Simulation summary

Mn-doped Σ13 (431)[-111] symmetric tilt grain boundary in fcc Cu, A = 0.98 nm² per solute; RPBE (remark: the same calculation in r2SCAN missed its lab check); ΔE_seg for the most stable segregation site, bulk Cu substitutional reference (negative = attractive): -0.27 eV